DFT-r2SCAN run on Zn substituting for Al at the Σ5 (310)[001] symmetric tilt grain boundary in CsCl-type RuAl, substituting for Al 3.2 Å from the boundary plane, one solute atom per 0.84 nm² (remark: not checked against measurements) finished: segregation energy relative to a substitutional site in bulk RuAl (negative = favorable segregation) = -0.13 eV